DFT results

According to DFT (r2SCAN), the (001) surface of YNi2Zn (Pmma) (19.6 Å film) has a surface energy of 0.98 J/m2.

At the DFT (r2SCAN) level, a vanadium atom occupying a chromium lattice site (9-fold site) in Cr2As (P4/nmm, no. 129) (1 in 16) (remark: doubtful: the cells may be in different spin or electronic states, so their differences needn't come from the stated change) shows a lattice constant a of 3.807 Å, a lattice constant c of 6.550 Å, a mean distance from the doped site to its 9 nearest neighbours of 2.792 Å and a change in volume per atom of 2.241 %.